When BaIn₂P₂ (R3̄m, #166) is calculated with r2SCANh, the theoretical band gap is 0.76 eV. When Ba5P4 (Cmce) (+3% biaxial strain in the (001) plane) is calculated with DD-r2SCANH, the theoretical band gap is 1.78 eV. We ran optB86b-vdW on TiSnPtSe6 (P312) (at 3 GPa) and found that its theoretical band gap is 0.00 eV. When MgCdGa₄O₈ (F4̄3m, #216) is calculated with PBEsol, the theoretical band gap is 2.31 eV. We ran r2SCAN50 on NbCoSi (F-43m) (+4.5% uniaxial strain along [111]) and found that its theoretical band gap is 3.45 eV. We ran MGGAC on CaBi₂O₆ (P3̄1m, #162) (biaxially strained by +1% in the (0001) plane, cell otherwise fixed) and found that its theoretical band gap is 1.98 eV. When TaCuSi₂ (P4/nmm, #129) (lattice parameters set to HfCuSi₂ values) is calculated with LDA, the theoretical band gap is 0.00 eV. We ran HSE06 on Hf₂Sn (I4/mmm, #139) (lattice parameters set to Ti₂Sn values) and found that its theoretical band gap is 0.00 eV. When beta-HfMo₂O₈ is calculated with HISS, the theoretical band gap is 5.26 eV. We ran HSE03 on CoAlSi (P2₁/m, #11) (at p = 3 GPa) and found that its theoretical band gap is 0.00 eV. When Hf₂TiSnSe₈ (C2/m, #12) is calculated with HSE06+D3(BJ), the theoretical band gap is 0.00 eV. When LuPdCuSn (F4̄3m, #216) is calculated with r2SCAN, the theoretical band gap is 0.00 eV. When ScCu₄In (F4̄3m, #216) (under uniaxial strain of +0.8% in the [001] direction) is calculated with HSE06, the theoretical band gap is 0.00 eV. We ran HSE06 on Sr2PdSe (R-3m) and found that its theoretical band gap is 0.92 eV. When InAl₅P₆ (R3, #146) (lattice parameters set to InGa₅P₆ values) is calculated with HSE06, the theoretical band gap is 2.59 eV. We ran HSE12s on Cs₂RbKF₄ (P2/m, #10) (lattice parameters set to Cs₂RbTlF₄ values) and found that its theoretical band gap is 7.76 eV. When Zn₂TiSnO₆ (R3, #146) (lattice parameters set to Zn₂HfSnO₆ values) is calculated with DD-r2SCANH+SOC, the theoretical band gap is 4.92 eV. When ScIrCoAl (I-4m2) is calculated with HSE06, the theoretical band gap is 0.00 eV. When In4PSb3 (P-4m2) is calculated with HSE06, the theoretical band gap is 0.35 eV. When CsPdH₃ (P6₃/mmc, #194) is calculated with HSE06, the theoretical band gap is 0.00 eV. When Sr₂Zn₄InGaGe₂ (Amm2, #38) is calculated with HSE06, the theoretical band gap is 0.00 eV. We ran HSE06 on LiTiPdIn (F4̄3m, #216) and found that its theoretical band gap is 0.84 eV. When BeMg2Zn2Te5 (R3m) (-2.4% uniaxial strain along [1-100]) is calculated with r2SCAN, the theoretical band gap is 2.12 eV. We ran N12-SX on CaAlAsO (P6₃mc, #186) and found that its theoretical band gap is 2.90 eV.